DFT results

compound & system & method & remark & result \\
\hline
the gas-phase reaction Mo(MeCp)(CO)2(NO) + Si(NH2)4 → Mo(NHSi(NH2)3)(CO)2(NO) + MeCpH & second reactant: a molecular model of an amino group; surface modeled: silicon nitride; MeCpH: 1-methylcyclopentadiene & transition-state theory with Eckart tunneling on ωB97M-V//ωB97X-D3(BJ) (ωB97X-V for some structures) & not checked against measurements; another of the model's groups binds in the highest saddle, which may lie too low & log10 of the reaction probability per collision (100 °C, high-pressure limit) -21.6; log10 of the reaction probability per collision (200 °C, high-pressure limit) -18.5; log10 of the reaction probability per collision (300 °C, high-pressure limit) -16.5; log10 of the reaction probability per collision (400 °C, high-pressure limit) -15.0 \\
gas-phase protolysis Ru(CH3)Cp(CO)2 + HCl → Ru(CH3)Cl(CO)2 + CpH & - & transition-state theory with Eckart tunneling on ωB97M-V//ωB97X-D3(BJ) (ωB97X-V for some structures) & this method missed its lab check on rates; part of the path wasn't followed, so the barrier may be higher & log10 of the reaction probability per collision (100 °C, high-pressure limit) -22.0; log10 of the reaction probability per collision (200 °C, high-pressure limit) -18.1; log10 of the reaction probability per collision (300 °C, high-pressure limit) -15.5; log10 of the reaction probability per collision (400 °C, high-pressure limit) -13.7 \\
gas-phase reaction between ScCl$_3$ and GeH$_3$ yielding ScCl$_2$ and GeH$_3$Cl by abstraction & - & transition-state theory with Eckart tunneling on ωB97M-V//ωB97X-D3(BJ) & not checked against measurements; in ωB97M-V at 300 °C it's limited by the products' separation, so only an upper bound; overstated, as the saddle lies below the reactants & log10 of the reaction probability per collision (100 °C, high-pressure limit) -11.4; log10 of the reaction probability per collision (200 °C, high-pressure limit) -9.1; log10 of the reaction probability per collision (300 °C, high-pressure limit) -7.6; log10 of the reaction probability per collision (400 °C, high-pressure limit) -6.6 \\
vapor-phase ligand metathesis of Mo(CH$_2$CHCH$_2$)$_4$ with Al(CH$_3$)$_3$ giving Mo(CH$_2$CHCH$_2$)$_3$(CH$_3$) and Al(CH$_2$CHCH$_2$)(CH$_3$)$_2$ & - & transition-state theory with Eckart tunneling on ωB97M-V//ωB97X-D3(BJ) & not checked against measurements; part of the path wasn't followed, so the barrier may be higher & log10 of the reaction probability per collision (100 °C, high-pressure limit) -17.7; log10 of the reaction probability per collision (200 °C, high-pressure limit) -15.1; log10 of the reaction probability per collision (300 °C, high-pressure limit) -13.3; log10 of the reaction probability per collision (400 °C, high-pressure limit) -12.0 \\
the gas-phase protolysis SiH2I2 + CH3CH2OH → SiHI2OCH2CH3 + H2 & - & transition-state theory with Eckart tunneling on ωB97M-V//ωB97X-D3(BJ) & this method missed its lab check on rates & log10 of the reaction probability per collision (100 °C, high-pressure limit) -20.4; log10 of the reaction probability per collision (200 °C, high-pressure limit) -17.5; log10 of the reaction probability per collision (300 °C, high-pressure limit) -15.5; log10 of the reaction probability per collision (400 °C, high-pressure limit) -14.0 \\
vapor-phase ligand metathesis of Ti(CH$_3$)Cl$_3$ with SiCl$_4$ giving TiCl$_4$ and SiCl$_3$CH$_3$ & - & transition-state theory with Eckart tunneling on ωB97M-V//ωB97X-D3(BJ) & not checked against measurements & log10 of the reaction probability per collision (100 °C, high-pressure limit) -28.1; log10 of the reaction probability per collision (200 °C, high-pressure limit) -23.6; log10 of the reaction probability per collision (300 °C, high-pressure limit) -20.6; log10 of the reaction probability per collision (400 °C, high-pressure limit) -18.5 \\
gas-phase ligand-exchange reaction Nb(CH$_3$)$_3$Cl$_2$ + SiH$_3$N(CH$_3$)$_2$ → Nb(N(CH$_3$)$_2$)(CH$_3$)$_2$Cl$_2$ + SiH$_3$CH$_3$ & - & transition-state theory with Eckart tunneling on ωB97M-V//ωB97X-D3(BJ) & not checked against measurements & log10 of the reaction probability per collision (100 °C, high-pressure limit) -20.4; log10 of the reaction probability per collision (200 °C, high-pressure limit) -17.8; log10 of the reaction probability per collision (300 °C, high-pressure limit) -16.1; log10 of the reaction probability per collision (400 °C, high-pressure limit) -14.8 \\
gas-phase reaction Ru(C2H5)Cp(CO)2 + SiH3OH → Ru(OSiH3)Cp(CO)2 + C2H6 & second reactant: a molecular model of a lone silanol, in its smallest model; surface modeled: silica & transition-state theory with Eckart tunneling on ωB97M-V//ωB97X-D3(BJ) & not checked against measurements & log10 of the reaction probability per collision (100 °C, high-pressure limit) -26.5; log10 of the reaction probability per collision (200 °C, high-pressure limit) -22.1; log10 of the reaction probability per collision (300 °C, high-pressure limit) -19.2; log10 of the reaction probability per collision (400 °C, high-pressure limit) -17.2 \\
gas-phase oxidative addition of SiH$_2$Cl$_2$ to RhH(PF$_3$)$_3$ to form RhH(SiH$_2$Cl)Cl(PF$_3$)$_3$ & - & transition-state theory with Eckart tunneling on ωB97M-V//ωB97X-D3(BJ) & this method missed its lab check on rates; may be far slower at low pressure & log10 of the reaction probability per collision (100 °C, high-pressure limit) -10.7; log10 of the reaction probability per collision (200 °C, high-pressure limit) -9.9; log10 of the reaction probability per collision (300 °C, high-pressure limit) -9.4; log10 of the reaction probability per collision (400 °C, high-pressure limit) -9.0 \\
protolytic elimination of HBr from MoO$_2$BrI + HI to form MoO$_2$I$_2$ in the gas phase & - & transition-state theory with Eckart tunneling on ωB97M-V//ωB97X-D3(BJ) & this method missed its lab check on rates & log10 of the reaction probability per collision (100 °C, high-pressure limit) -13.1; log10 of the reaction probability per collision (200 °C, high-pressure limit) -11.2; log10 of the reaction probability per collision (300 °C, high-pressure limit) -10.0; log10 of the reaction probability per collision (400 °C, high-pressure limit) -9.1 \\
protonolysis channel of the gas-phase ReCl$_5$ + HN(CH$_3$)$_2$ reaction leading to Re(N(CH$_3$)$_2$)Cl$_4$ + HCl & - & transition-state theory with Eckart tunneling on ωB97M-V//ωB97X-D3(BJ) & this method missed its lab check on rates; strong spin-orbit coupling is left out & log10 of the reaction probability per collision (100 °C, high-pressure limit) -6.7; log10 of the reaction probability per collision (200 °C, high-pressure limit) -6.4; log10 of the reaction probability per collision (300 °C, high-pressure limit) -6.1; log10 of the reaction probability per collision (400 °C, high-pressure limit) -5.9 \\
the gas-phase protolysis ReCl5 + (CH3)3CNH2 → Re((CH3)3CNH)Cl4 + HCl & - & transition-state theory with Eckart tunneling on ωB97M-V//ωB97X-D3(BJ) (ωB97X-V for some structures) & this method missed its lab check on rates; strong spin-orbit coupling is left out & log10 of the reaction probability per collision (100 °C, high-pressure limit) -6.2; log10 of the reaction probability per collision (200 °C, high-pressure limit) -6.2; log10 of the reaction probability per collision (300 °C, high-pressure limit) -6.1; log10 of the reaction probability per collision (400 °C, high-pressure limit) -6.0 \\
protolytic elimination of H$_2$ from GeH$_4$ + CH$_3$CH$_2$OH to form GeH$_3$OCH$_2$CH$_3$ in the gas phase & - & transition-state theory with Eckart tunneling on ωB97M-V//ωB97X-D3(BJ) & this method missed its lab check on rates & log10 of the reaction probability per collision (100 °C, high-pressure limit) -27.9; log10 of the reaction probability per collision (200 °C, high-pressure limit) -22.9; log10 of the reaction probability per collision (300 °C, high-pressure limit) -19.6; log10 of the reaction probability per collision (400 °C, high-pressure limit) -17.2 \\
the gas-phase protolysis WH2Cp2 + CH3C(O)OH → WH2(CH3C(O)O)Cp + CpH & - & transition-state theory with Eckart tunneling on ωB97M-V//ωB97X-D3(BJ) & this method missed its lab check on rates & log10 of the reaction probability per collision (100 °C, high-pressure limit) -26.3; log10 of the reaction probability per collision (200 °C, high-pressure limit) -21.9; log10 of the reaction probability per collision (300 °C, high-pressure limit) -19.1; log10 of the reaction probability per collision (400 °C, high-pressure limit) -17.1 \\
gas-phase reaction between Ti(CH$_3$)Cl$_3$ and CH$_3$ yielding Ti(CH$_3$)Cl$_2$ and CH$_3$Cl by abstraction & - & transition-state theory with Eckart tunneling on ωB97M-V//ωB97X-D3(BJ) & not checked against measurements & log10 of the reaction probability per collision (100 °C, high-pressure limit) -12.1; log10 of the reaction probability per collision (200 °C, high-pressure limit) -10.3; log10 of the reaction probability per collision (300 °C, high-pressure limit) -9.1; log10 of the reaction probability per collision (400 °C, high-pressure limit) -8.2 \\
protolytic elimination of CH$_4$ from W(CH$_3$)$_5$(OH) + H$_2$O to form W(CH$_3$)$_4$(OH)$_2$ in the gas phase & - & transition-state theory with Eckart tunneling on ωB97M-V//ωB97X-D3(BJ) & this method missed its lab check on rates & log10 of the reaction probability per collision (100 °C, high-pressure limit) -11.4; log10 of the reaction probability per collision (200 °C, high-pressure limit) -10.3; log10 of the reaction probability per collision (300 °C, high-pressure limit) -9.5; log10 of the reaction probability per collision (400 °C, high-pressure limit) -8.9 \\
the gas-phase protolysis W((CH3)3CN)2(N(CH3)2)2 + HCOOH → W((CH3)3CN)2(N(CH3)2)(HCOO) + HN(CH3)2 & - & transition-state theory with Eckart tunneling on ωB97M-V//ωB97X-D3(BJ) & this method missed its lab check on rates; a lower saddle may exist; overstated, as the saddle lies below the reactants & log10 of the reaction probability per collision (100 °C, high-pressure limit) -2.1; log10 of the reaction probability per collision (200 °C, high-pressure limit) -3.0; log10 of the reaction probability per collision (300 °C, high-pressure limit) -3.6; log10 of the reaction probability per collision (400 °C, high-pressure limit) -4.0 \\
gas-phase proton-transfer ligand exchange between AlH(CH3)2 and (CH3)2NNH2 forming AlH(CH3N(CH3)NH)(CH3) + CH4 & - & transition-state theory with Eckart tunneling on ωB97M-V//ωB97X-D3(BJ) & this method missed its lab check on rates & log10 of the reaction probability per collision (100 °C, high-pressure limit) -7.9; log10 of the reaction probability per collision (200 °C, high-pressure limit) -7.6; log10 of the reaction probability per collision (300 °C, high-pressure limit) -7.4; log10 of the reaction probability per collision (400 °C, high-pressure limit) -7.2 \\
exchange reaction Ir(acac)(CO)$_2$ (g) + GeH$_4$ (g) → IrH(CO)$_2$ (g) + GeH$_3$OC(CH$_3$)(CHC(CH$_3$)(O)) (g) & acac: acetylacetonate & transition-state theory with Eckart tunneling on ωB97M-V//ωB97X-D3(BJ) & not checked against measurements & log10 of the reaction probability per collision (100 °C, high-pressure limit) -24.9; log10 of the reaction probability per collision (200 °C, high-pressure limit) -19.0; log10 of the reaction probability per collision (300 °C, high-pressure limit) -16.0; log10 of the reaction probability per collision (400 °C, high-pressure limit) -14.2 \\
gas-phase reaction Hf(CH3CH(CH3)O)4 + SiH3NHSiH3 → Hf(CH3CH(CH3)O)3(N(SiH3)2) + CH3CH(CH3)OH & second reactant: a molecular model of an imide bridge; surface modeled: silicon nitride & transition-state theory with Eckart tunneling on ωB97M-V//ωB97X-D3(BJ) & not checked against measurements; overstated, as the saddle lies below the reactants & log10 of the reaction probability per collision (100 °C, high-pressure limit) -8.4; log10 of the reaction probability per collision (200 °C, high-pressure limit) -8.4; log10 of the reaction probability per collision (300 °C, high-pressure limit) -8.3; log10 of the reaction probability per collision (400 °C, high-pressure limit) -8.2 \\
the gas-phase ligand exchange SiHI2CH3 + Al(CH3)3 → SiI2(CH3)2 + AlH(CH3)2 & - & transition-state theory with Eckart tunneling on ωB97M-V//ωB97X-D3(BJ) & not checked against measurements & log10 of the reaction probability per collision (100 °C, high-pressure limit) -18.4; log10 of the reaction probability per collision (200 °C, high-pressure limit) -15.9; log10 of the reaction probability per collision (300 °C, high-pressure limit) -14.3; log10 of the reaction probability per collision (400 °C, high-pressure limit) -13.1 \\
protolytic elimination of CH$_4$ from Ti(CH$_3$)Cl$_3$ + HI to form TiCl$_3$I in the gas phase & - & transition-state theory with Eckart tunneling on ωB97M-V//ωB97X-D3(BJ) & this method missed its lab check on rates & log10 of the reaction probability per collision (100 °C, high-pressure limit) -14.6; log10 of the reaction probability per collision (200 °C, high-pressure limit) -12.4; log10 of the reaction probability per collision (300 °C, high-pressure limit) -11.0; log10 of the reaction probability per collision (400 °C, high-pressure limit) -10.0 \\
gas-phase oxidative addition of N$_2$H$_4$ to RhH(CO)$_3$ to form RhH(NH$_2$)$_2$(CO)$_3$ & - & transition-state theory with Eckart tunneling on ωB97M-V//ωB97X-D3(BJ) & this method missed its lab check on rates; spin-contaminated; may be far slower at low pressure & log10 of the reaction probability per collision (100 °C, high-pressure limit) -34.7; log10 of the reaction probability per collision (200 °C, high-pressure limit) -28.1; log10 of the reaction probability per collision (300 °C, high-pressure limit) -23.8; log10 of the reaction probability per collision (400 °C, high-pressure limit) -20.8 \\
the gas-phase protolysis TaClI4 + HCl → TaCl2I3 + HI & - & transition-state theory with Eckart tunneling on ωB97M-V//ωB97X-D3(BJ) & this method missed its lab check on rates & log10 of the reaction probability per collision (100 °C, high-pressure limit) -6.9; log10 of the reaction probability per collision (200 °C, high-pressure limit) -6.3; log10 of the reaction probability per collision (300 °C, high-pressure limit) -5.8; log10 of the reaction probability per collision (400 °C, high-pressure limit) -5.5 \\
the gas-phase ligand exchange RuF5 + GeH4 → RuHF4 + GeH3F & - & transition-state theory with Eckart tunneling on ωB97M-V//ωB97X-D3(BJ) & not checked against measurements; overstated, as the saddle lies below the reactants & log10 of the reaction probability per collision (100 °C, high-pressure limit) 0.0; log10 of the reaction probability per collision (200 °C, high-pressure limit) -0.1; log10 of the reaction probability per collision (300 °C, high-pressure limit) -0.3; log10 of the reaction probability per collision (400 °C, high-pressure limit) -0.6 \\
the gas-phase ligand exchange Pt(CH2CHCH2)2 + BH3 → PtH(CH2CHCH2) + BH2CH2CHCH2 & - & transition-state theory with Eckart tunneling on ωB97M-V//ωB97X-D3(BJ) & not checked against measurements & log10 of the reaction probability per collision (100 °C, high-pressure limit) -9.3; log10 of the reaction probability per collision (200 °C, high-pressure limit) -6.7; log10 of the reaction probability per collision (300 °C, high-pressure limit) -5.4; log10 of the reaction probability per collision (400 °C, high-pressure limit) -5.0 \\
the gas-phase protolysis TiClI3 + HCl → TiCl2I2 + HI & - & transition-state theory with Eckart tunneling on ωB97M-V//ωB97X-D3(BJ) & this method missed its lab check on rates & log10 of the reaction probability per collision (100 °C, high-pressure limit) -11.9; log10 of the reaction probability per collision (200 °C, high-pressure limit) -10.0; log10 of the reaction probability per collision (300 °C, high-pressure limit) -8.8; log10 of the reaction probability per collision (400 °C, high-pressure limit) -7.9 \\
protolytic elimination of HF from Mo(NH$_2$)F$_5$ + NH$_3$ to form Mo(NH$_2$)$_2$F$_4$ in the gas phase & - & transition-state theory with Eckart tunneling on ωB97M-V//ωB97X-D3(BJ) & this method missed its lab check on rates & log10 of the reaction probability per collision (100 °C, high-pressure limit) -10.9; log10 of the reaction probability per collision (200 °C, high-pressure limit) -9.7; log10 of the reaction probability per collision (300 °C, high-pressure limit) -8.9; log10 of the reaction probability per collision (400 °C, high-pressure limit) -8.3 \\
the gas-phase protolysis MoCp2Cl2 + CH3OH → Mo(CH3O)CpCl2 + CpH & - & transition-state theory with Eckart tunneling on ωB97M-V//ωB97X-D3(BJ) & this method missed its lab check on rates; needs a change of spin, so may be far slower; another path, which needs no crossing of spins, may set the rate & log10 of the reaction probability per collision (100 °C, triplet path, high-pressure limit) -19.1; log10 of the reaction probability per collision (200 °C, triplet path, high-pressure limit) -16.2; log10 of the reaction probability per collision (300 °C, triplet path, high-pressure limit) -14.2; log10 of the reaction probability per collision (400 °C, triplet path, high-pressure limit) -12.8 \\
gas-phase addition Mo((CH3)3CN)2Cl2 + BCl3 → Mo(BCl2NC(CH3)3)((CH3)3CN)Cl3 & - & transition-state theory with Eckart tunneling on ωB97M-V//ωB97X-D3(BJ) & not checked against measurements; may be far slower at low pressure & log10 of the reaction probability per collision (100 °C, high-pressure limit) -9.1; log10 of the reaction probability per collision (200 °C, high-pressure limit) -8.6; log10 of the reaction probability per collision (300 °C, high-pressure limit) -8.3; log10 of the reaction probability per collision (400 °C, high-pressure limit) -8.0 \\
the gas-phase protolysis WO2Cl2 + HBr → WO2BrCl + HCl & - & transition-state theory with Eckart tunneling on ωB97M-V//ωB97X-D3(BJ) & this method missed its lab check on rates & log10 of the reaction probability per collision (100 °C, high-pressure limit) -12.2; log10 of the reaction probability per collision (200 °C, high-pressure limit) -10.5; log10 of the reaction probability per collision (300 °C, high-pressure limit) -9.4; log10 of the reaction probability per collision (400 °C, high-pressure limit) -8.5 \\
the gas-phase abstraction Si(CH3)3(N(CH3)2) + CF3 → Si(CH2)(CH3)2(N(CH3)2) + CHF3 & - & transition-state theory with Eckart tunneling on ωB97M-V//ωB97X-D3(BJ) & - & log10 of the reaction probability per collision (100 °C, high-pressure limit) -8.3; log10 of the reaction probability per collision (200 °C, high-pressure limit) -7.8; log10 of the reaction probability per collision (300 °C, high-pressure limit) -7.4; log10 of the reaction probability per collision (400 °C, high-pressure limit) -7.0 \\